Calculated properties

compound  system  method  remark  segregation energy from the film's middle (negative if favorable) [eV per Si]
free-standing (111) slab of monoclinic (P21/c) ZrO2 with 6 cation layers  bare, doped with 1 Si for Zr per 49 Å² cell, dopants in the second cation layer  r2SCAN+rVV10  this method missed its lab check  -0.578